Simulation summary

With r2SCAN, we obtain for Cd3 Hg2 Se5 in R3m (+0.5% biaxial strain in the (10-10) plane) (remark: without LO-TO splitting) a maximum zone-center phonon frequency (no LO-TO splitting) of 191 cm^-1. With r2SCAN, we obtain for Li2 Mg1 Se4 Si1 in Pmn2_1 (remark: doubtful) an orientationally averaged effective hole mass (harmonic average) of 1.263 m0.